## gallium zinc oxide (amorphous, 2 Ga per 1 Zn), Ga atom (with a share of the trapped electrons; neighbours O at 1.88, 1.88 and 1.89 Å; nearest metal Ga at 2.39 Å; 1.35 Å from the defect) at an O vacancy (charge 0; the missing O was bonded to 3 Ga; nearest metals Ga at 1.4 Å, Ga at 1.9 Å, Ga at 2.7 Å, Zn at 3.2 Å and Ga at 3.5 Å)
DFT (r2SCAN) results
remark: a learned potential made the glass
gain of s electrons in the atom's sphere (relative to the same atom without the defect): 0.09

## amorphous In-Ga-Zn oxide (In:Ga:Zn = 1:3:6), In atom (with a share of the trapped electrons; neighbours O at 2.11, 2.19 and 2.19 Å; nearest metal Zn at 2.60 Å; 2.87 Å from the defect) at interstitial H (charge -1; as a hydroxyl; nearest metals Ga at 2.5 Å, Zn at 2.7 Å, Ga at 2.8 Å, Zn at 2.9 Å and In at 2.9 Å)
DFT (r2SCAN) results
remark: a learned potential made the glass; metals trap two of the electrons, and in HSE06 such forms are almost never as stable as charge +1; includes a lasting rearrangement of the glass
gain of s electrons in the atom's sphere (relative to the same atom without the defect): 0.18